DFT results

[r2SCAN meta-GGA] indium gallium oxide (amorphous, 2 In per 1 Ga), Ga atom (bonded to 4 O; 3.59 Å from the defect) at interstitial H (charge -1; as a hydroxyl; nearest metals Ga at 2.5 Å, In at 2.5 Å, In at 2.9 Å, In at 2.9 Å and Ga at 2.9 Å) (remark: such values missed their lab check; a learned potential made the glass; metals trap two of the electrons, and in HSE06 such forms are almost never as stable as charge +1; includes a lasting rearrangement of the glass; the sign means little, as η is near 1): quadrupole coupling C_Q of ⁷¹Ga = 17.5 MHz, field-gradient asymmetry η = 0.96
[HSE06 on r2SCAN geometries] indium gallium oxide (amorphous, 1 In per 5 Ga), Ga atom (bonded to 4 O; 2.89 Å from the defect) at interstitial H (charge -1; as a hydroxyl; nearest metals Ga at 2.4 Å, In at 2.6 Å, Ga at 2.7 Å, Ga at 2.9 Å and Ga at 2.9 Å) (remark: such values missed their lab check; a learned potential made the glass; metals trap two of the electrons, and in HSE06 such forms are almost never as stable as charge +1): quadrupole coupling C_Q of ⁷¹Ga = 30.6 MHz
[HSE06 on r2SCAN geometries] amorphous In-Ga-Zn-O (In:Ga:Zn = 2:3:1), Ga atom (bonded to 4 O at 1.82 to 1.86 Å), quenched structure 4, no defects (remark: such values missed their lab check; a learned potential made the glass): quadrupole coupling C_Q of ⁷¹Ga = -4.6 MHz
[LAK on r2SCAN geometries] amorphous In-Ga-Zn-O (In:Ga:Zn = 1:4:1), Ga atom (with a share of the trapped electrons; neighbours O at 1.86, 1.93 and 2.08 Å; nearest metal Ga at 2.42 Å; 3.12 Å from the defect) at an O vacancy holding one H (charge -1; as H on metal; the missing O was bonded to 2 Ga; nearest metals Ga at 1.9 Å, Ga at 2.3 Å, Zn at 2.6 Å, Ga at 2.9 Å and Zn at 3.0 Å) (remark: such values missed their lab check; a learned potential made the glass; metals trap two of the electrons, and in HSE06 such forms are almost never as stable as charge +1): quadrupole coupling C_Q of ⁷¹Ga = 36.1 MHz, field-gradient asymmetry η = 0.39
[r2SCAN meta-GGA] amorphous Ga-Zn oxide (Ga:Zn = 5:1), Ga atom (neighbours O at 1.92, 1.95, 2.06 and 2.09 Å; H at 1.54 Å; nearest metal Ga at 3.02 Å; 1.54 Å from the defect) at an O vacancy holding one H (charge -1; as H on metal; the missing O was bonded to 3 Ga; nearest metals Ga at 1.6 Å, Ga at 1.7 Å, Ga at 2.1 Å, Ga at 3.2 Å and Ga at 3.6 Å) (remark: such values missed their lab check; a learned potential made the glass; metals trap two of the electrons; the sign means little, as η is near 1): quadrupole coupling C_Q of ⁷¹Ga = 21.8 MHz, field-gradient asymmetry η = 0.98
[r2SCAN meta-GGA] gallium zinc oxide (amorphous, 1 Ga per 5 Zn), Ga atom (bonded to 4 O; 3.03 Å from the defect) at an O vacancy (charge 0; the missing O was bonded to 1 Ga and 3 Zn; nearest metals Zn at 1.4 Å, Zn at 1.8 Å, Zn at 1.9 Å, Ga at 3.0 Å and Zn at 3.4 Å) (remark: such values missed their lab check; a learned potential made the glass; includes a lasting rearrangement of the glass): quadrupole coupling C_Q of ⁷¹Ga = 26.0 MHz, field-gradient asymmetry η = 0.29
[HSE06 on r2SCAN geometries] gallium zinc oxide (amorphous, 2 Ga per 1 Zn), Ga atom (bonded to 4 O; 2.48 Å from the defect) at interstitial H (charge -1; as a hydroxyl; nearest metals Zn at 2.3 Å, Ga at 2.4 Å, Ga at 2.5 Å, Ga at 2.7 Å and Ga at 2.8 Å) (remark: such values missed their lab check; a learned potential made the glass; metals trap two of the electrons; includes a lasting rearrangement of the glass): quadrupole coupling C_Q of ⁷¹Ga = -29.9 MHz
[r2SCAN meta-GGA] indium gallium oxide (amorphous, 1 In per 1 Ga), Ga atom (neighbours O at 1.82, 1.84 and 1.88 Å; H at 1.56 Å; nearest metal Ga at 2.98 Å; 1.56 Å from the defect) at an O vacancy holding one H (charge -1; as H on metal; the missing O was bonded to 2 In and 1 Ga; nearest metals Ga at 1.9 Å, In at 2.3 Å, In at 2.5 Å, In at 3.6 Å and Ga at 3.7 Å) (remark: such values missed their lab check; a learned potential made the glass; it may ionize in a larger cell; metals trap two of the electrons, and in HSE06 such forms are almost never as stable as charge +1): quadrupole coupling C_Q of ⁷¹Ga = -21.6 MHz, field-gradient asymmetry η = 0.69